Calculated properties

Q: What does LDA give for a sheet of WSeTe (P63mc) (2 layers)?
A: The effective mass of electrons is 0.36 m0.

Task: estimate the PBE+D3(BJ) result for an ultrathin sheet of trigonal WSSe (#164) (3 ML).
Answer: effective mass of electrons 0.56 m0

Q: What does PBE+D3(BJ) give for trigonal GaInS2 (#164)?
A: The effective mass of electrons is 0.17 m0.

Task: estimate the rev-vdW-DF2 result for an ultrathin sheet of monoclinic SnSSe (#12) (2 ML) (remark: doubtful).
Answer: effective mass of electrons 0.34 m0